Computed values

formula; system; method; remark; ⁶⁷Zn quadrupole coupling constant (C_Q) [MHz]; quadrupolar asymmetry
InGaZnO₄ (amorphous); "Zn atom (bonded to 4 O; 1.99 Å from the defect) at an O vacancy (charge +2; the missing O was bonded to 2 In and 1 Zn; nearest metals Zn at 2.0 Å, In at 2.1 Å, In at 2.3 Å, Zn at 2.7 Å and Zn at 3.1 Å)"; r2SCAN; "such values missed their lab check; a learned potential made the glass"; 25.3; 0.43